Compound & Symmetry & System & Functional & Remark & Result \\
\hline
CuN₆O₁₂PbTl₂ & No. 69 & - & DFT-PBEsol & doubtful & density of states within about 0.4 eV of the Fermi level 0.169 states/eV per atom \\
tetragonal Ba$_2$PdO$_2$F$_2$ & I4/mmm & K-on-Ba substitution, 1 out of 10 & DFT-r2SCAN & - & density of states within about 0.4 eV of the Fermi level 0.447 states/eV per atom \\
orthorhombic Sr$_2$Cu$_3$O$_5$ & Cmmm & S-on-O substitution (site 2 of 3), 1 out of 20 & r2SCAN+D3(BJ)-ATM & - & density of states within about 0.4 eV of the Fermi level 0.254 states/eV per atom \\
cubic Mn$_{15}$FeAl$_{16}$ & Fm$\bar{3}$m & - & rVV10 & - & density of states within about 0.4 eV of the Fermi level 0.924 states/eV per atom; spin polarisation near the Fermi level -73.33 %; largest spin moment on one atom 2.104 μB \\
infinite-layer CaCuO$_2$ & - & P-on-O substitution, 1 out of 16 & DFT-r2SCAN & - & density of states within about 0.4 eV of the Fermi level 0.279 states/eV per atom \\
hexagonal BaSr$_4$InAl$_5$ & P$\bar{6}$m2 & - & DFT-r2SCAN & - & density of states within about 0.4 eV of the Fermi level 0.554 states/eV per atom \\
HfNi2Si2 & I4/mmm & Mn substituting for Si, 1 in 10 & DFT-PBEsol & - & density of states within about 0.4 eV of the Fermi level 0.618 states/eV per atom; spin polarisation near the Fermi level 1.72 %; net spin moment of the cell 1.849 μB; largest spin moment on one atom 1.991 μB \\
orthorhombic Y$_2$Pd$_5$Cu$_5$ & Pmmm & Sr-on-Y substitution (18-fold site), 1 out of 4 & DFT-HSE06 & - & density of states within about 0.4 eV of the Fermi level 0.246 states/eV per atom \\
tetragonal Sc$_2$HfIn & P4/mmm & Lu-on-Sc substitution, 1 out of 16 & HISS & - & density of states within about 0.4 eV of the Fermi level 0.724 states/eV per atom \\
U2Ir2Sn & P4/mbm & - & DFT-r2SCAN & - & density of states within about 0.4 eV of the Fermi level 1.245 states/eV per atom; spin polarisation near the Fermi level 52.12 %; largest spin moment on one atom 1.788 μB \\
V8Rh & I4/mmm & neutral Rh-on-V antisite (next to 8 V), 27-atom cell & vdW-DF3-opt2 & - & density of states within about 0.4 eV of the Fermi level 1.009 states/eV per atom \\
Ba3Sr3Mg2 & C2/m & - & DFT-r2SCAN & - & density of states within about 0.4 eV of the Fermi level 1.176 states/eV per atom \\